{"formula": "Pb₈SeS₃Te₄", "sg": "I4/mmm", "xc": "r²SCAN", "remark": "doubtful: the cell and its end members may not have kept one structure", "energy relative to the composition-weighted average of Pb₂SeTe and Pb₂STe in their P4/mmm forms [meV atom⁻¹]": -0.533}
{"formula": "Pb8Se3STe4", "sg": "I4/mmm", "xc": "GGA-PBEsol", "remark": "doubtful: the cell and its end members may not have kept one structure", "energy relative to the composition-weighted average of Pb₂SeTe and Pb₂STe in their P4/mmm forms [meV atom⁻¹]": -0.598}
{"formula": "Pb4SeSTe2", "sg": "P4/mmm", "xc": "PET-MAD-S 1.6 (machine-learned potential)", "energy relative to the composition-weighted average of Pb₂SeTe and Pb₂STe in their P4/mmm forms [meV atom⁻¹]": 1.891}